formula & symmetry & functional & d ln M/d ln V & inverse volume compressibility [GPa] \\
\hline
cubic silver manganese chromium selenide AgMnCr$_4$Se$_8$ & F-43m & r2SCAN & 0.46 & 73.1 \\
NiCr3(PO4)6 & P1 & r2SCAN+U & 2.47 & 52.1 \\